Calculated properties

a TaCuGa2(1 0 1) slab in P4/mmm, no. 123 was studied in r2SCAN, where its surface energy equals 1.8 J/m2.

a CaZnGe(10-13) slab in P63/mmc, no. 194 was studied in r2SCAN, where its surface energy equals 1.0 J/m2.

a L21 Ni2TiSn(1 1 1) slab (spin-restricted) was studied in PBEsol, where its surface energy equals 1.9 J/m2.

a CsLuHgTe3(1 3 0) slab in Cmcm, no. 63 was studied in r2SCAN+rVV10, where its surface energy equals 0.4 J/m2.

The (111) surface of L12 ScIr3 in Pm-3m was studied in r2SCAN, where its surface energy equals 2.2 J/m2.

a Mg18Zn8FeO27(1 1 -1) slab in C2/m, no. 12 was studied in r2SCAN, where its surface energy equals 1.0 J/m2.

a Mo3Ni2N(3 2 1) slab in P4132, no. 213 (spin-restricted) was studied in r2SCAN, where its surface energy equals 2.9 J/m2.

Within r2SCAN, a TiNb4C4(2 0 1) slab in C2/m, no. 12 is found to have a surface energy of 2.3 J/m2.

a Ba17Cr12SnS36(0 1 1) slab in P1, no. 1 was studied in r2SCAN (remark: may be polar), where its surface energy equals 0.7 J/m2.

Within r2SCAN, a LaCuAl3(1 0 3) slab in I4mm, no. 107 is found to have a surface energy of 1.4 J/m2.

The (01-12) surface of Sc2C in P-3m1 was studied in r2SCAN+rVV10, where its surface energy equals 1.4 J/m2.

a Pt3In2(10-13) slab in P63/mmc, no. 194 was studied in r2SCAN, where its surface energy equals 1.3 J/m2.

a Hf4Al3(20-21) slab in P6/mmm, no. 191 was studied in r2SCAN, where its surface energy equals 2.1 J/m2.

The (010) surface of LiBa16Cu31O32 in C2/m was studied in r2SCAN, where its surface energy equals 0.7 J/m2.

a K2NaBP2(1 0 -1) slab in C2/m, no. 12 was studied in r2SCAN, where its surface energy equals 0.3 J/m2.

a LiCd2InSe4(1 1 -1) slab in Cm, no. 8 was studied in r2SCAN, where its surface energy equals 0.4 J/m2.

a Ca7Cd(O2)8(0 1 1) slab in P1, no. 1 was studied in r2SCAN, where its surface energy equals 0.7 J/m2.

Within r2SCAN, a spinel Lu2MnS4(3 1 1) slab is found to have a surface energy of 0.8 J/m2.

The (411) surface of Ca3Ni4Ge4 in I-43m (no spin) was studied in r2SCAN, where its surface energy equals 1.2 J/m2.

The (0001) surface of Li2CaPt3 in P6/mmm was studied in r2SCAN, where its surface energy equals 1.1 J/m2.

Within r2SCAN, the (20-1) surface of Rb(O2)3 in C2/c (remark: perhaps lowered by a distortion) is found to have a surface energy of 0.2 J/m2.

a Nb6ReAu(3 1 2) slab in Pm-3, no. 200 was studied in r2SCAN, where its surface energy equals 2.7 J/m2.

Within r2SCAN+D4, a BiSbS3(2 0 1) slab in Pnma, no. 62 is found to have a surface energy of 0.3 J/m2.

a Ba2AlGe2(0 0 1) slab in C2/m, no. 12 was studied in r2SCAN, where its surface energy equals 0.3 J/m2.

Within r2SCAN, the (001) surface of LaInO in P4/nmm is found to have a surface energy of 0.9 J/m2.

The (110) surface of Hg8Bi in I4/mmm was studied in r2SCAN (remark: perhaps lowered by a distortion), where its surface energy equals 0.2 J/m2.

Within r2SCAN+rVV10, a Sr2Cr3As2O2(1 0 5) slab in I4/mmm, no. 139 is found to have a surface energy of 1.2 J/m2.

Within r2SCAN, the (100) surface of W2Al in P42/mnm is found to have a surface energy of 2.9 J/m2.

The (10-13) surface of YAg2Zn3 in P6/mmm was studied in r2SCAN, where its surface energy equals 1.3 J/m2.

an AcSi2(1 0 3) slab in I41/amd, no. 141 was studied in r2SCAN, where its surface energy equals 0.8 J/m2.

Within r2SCAN, a Be2PbGeP4(1 2 3) slab in I-4, no. 82 (remark: may be polar) is found to have a surface energy of 0.9 J/m2.

Within r2SCAN+U+rVV10, a Cu5FeO8(2 1 0) slab in F-43m, no. 216 is found to have a surface energy of 1.3 J/m2.